Simulation summary

When Mg3Au2Al7 [R-3m] is calculated with r²SCAN, the Im ε_inter at ħω = 0.5 eV is 106, the Im ε_inter at ħω = 0.75 eV is 78, the Im ε_inter at ħω = 1 eV is 62, the Im ε_inter at ħω = 1.25 eV is 57, the Im ε_inter at ħω = 1.5 eV is 47 and the Im ε_inter at ħω = 2 eV is 31.